Calculated properties

Calculations on a neutral Al vacancy (next to 3 As and 1 P) in Al2AsP in P3m1 (32-atom cell, from the pure elements) with LDA yield a defect formation energy of 4.09 eV.